Computed values

GaAs/In0.3125Ga0.6875As0.8125P0.1875 heterojunction, strained to GaAs (001) / HSE06 + spin-orbit coupling / electron barrier from the first layer into the second -0.175 eV / hole barrier from the first layer into the second -0.0375 eV / theoretical first layer's gap 1.30 eV / theoretical second layer's gap 1.09 eV